According to ωB97M-V/C-PCM//B3LYP-D4, the aqueous cleavage of the Si-O bond of Si(OH)2(O⁻)-OSiH3 (a cluster model of SiO2 in an alkali) by water (helped by H3PO4) (3 additional explicit H₂O, etchant at 1 mol L⁻¹, associative reaction path) (remark: this method missed its lab check) has a relative Gibbs energy of the post-reaction complex (25 °C, separated reactants as zero) of -54.9 kJ mol⁻¹.
At the r2SCAN-D4/SMD//B3LYP-D4 with 12 explicit outer waters level, Hf(OH)4(H2O)2 + C5H8O2 = Hf(C5H7O2)(OH)3(H2O) + 2 H2O (aqueous) (ligand, in any protonation state: acetylacetonate) (remark: not checked against measurements, and ωB97M-V/SMD's mean absolute error on binding constants is 1.8 log units) shows a log_10 K (25 °C) of 10.1.
At the r2SCAN+rVV10 level, H2O on the (111) face of fluorinated bixbyite In2O3 with 3.4 bridging F/nm² (molecularly adsorbed at 0.56 per nm²) shows a net charge of the adsorbed species by Bader partitioning of 0.05 e and an adsorption-induced change in vacuum level, ΔE_vac of -0.19 eV.
According to HSE06+D3(BJ)//r2SCAN+rVV10, a 2-atom Cu cluster on the bare, p(2×2)-reconstructed Ge(100) surface with buckled dimers (unreacted on the surface) (remark: the same calculation in r2SCAN+rVV10 missed its lab check; an atom lies within the surface) has an energy of the heaped or upright form less the flat-lying form of 0.40 eV.
At the HSE06 on r2SCAN geometries level, a Ga atom (neighbours O at 1.83, 1.86, 1.89 and 1.98 Å; H at 2.11 Å; nearest metal Ga at 3.08 Å; 2.11 Å from the defect) at interstitial H (charge 0; as H on metal; nearest metals Ga at 2.1 Å, Ga at 2.5 Å, In at 2.5 Å, Ga at 2.6 Å and Ga at 3.1 Å) in amorphous In-Ga-O with In:Ga = 1:2 (remark: a learned potential made the glass; this form is never the stable one in HSE06) shows a spin-up minus spin-down s-electron count in the atomic PAW sphere of -0.007 electrons, a p-electron spin moment of the atom within its PAW sphere of -0.003 electrons and a nd↑ − nd↓ in the atom's PAW sphere of 0.009 electrons.
According to HISS + transition-state theory with a kT/h prefactor, Ge_2O≡Ge dangling bond near the Ge(001)/HfO2 interface (0.4 Å into the Ge from interface 2, the lower (001) face of Ge against HfO2, total charge +1, reaction: Ge-H + H on an anion → bare Ge + H2) (remark: one path at one site in one model; the bonds that change differ from those named; may include a change elsewhere in the stack; not checked against measurements) has a lg(kf/s⁻¹), ZPE-corrected, at 125 °C of -19.4 and a lg(kf/s⁻¹), ZPE-corrected, at 400 °C of -6.0.
At the r2SCAN level, an O vacancy with added H near the interface of amorphous Al2O3 on β-Ga2O3(-201) (1.1 Å into the β-Ga2O3 from interface 1) (remark: one site in one model; not checked against measurements) shows a binding energy (positive if bound) relative to interstitial H 4.3 Å into the β-Ga2O3 (Fermi level at mid-gap of β-Ga2O3) of 0.28 eV and a binding energy (positive if bound) relative to interstitial H 4.3 Å into the β-Ga2O3 (Fermi level at the CBM of β-Ga2O3) of 0.28 eV.
At the r2SCAN level, CoSi2 (fluorite, C1), Σ11 (113)[1-10] symmetric tilt GB, Si on Co site (a single antisite in a boundary cell of area 0.94 nm²) (remark: not checked against measurements; the antisite atom relaxes over 1 Å off that site) shows a minimum segregation energy over all sites, relative to a substitutional site in bulk CoSi2 (negative if bound) of 0.11 eV.